Calculated properties

compound  space group  case  functional  V/N [A^3/atom]
Hf2CuAg  No. 35  -  DFT (r2SCAN)  18
LaFe2Ge2  I4/mmm  +1.6% uniaxial strain along [100]  HSEsol  17
ordered ZnTe0.5Se0.5  No. 8  biaxially strained by +2.4% in the (001) plane  DFT (r2SCAN)  31
BaAuAgGe2  No. 119  -  DFT (PBEsol)  22